Calculated properties

| compound | method | remark | Ea from the adsorbed reactant [eV] |
|---|---|---|---|
| elementary step BH2OC(CF3)(CHC(CF3)(O))* → BHOC(CF3)(CHC(CF3)(O))* + H* over the Ru(0001) slab | optB88-vdW//rev-vdW-DF2 | the same calculation in rev-vdW-DF2 missed its lab check; a lower, chelated state may have been missed; DFT didn't follow the whole path | 0.09 |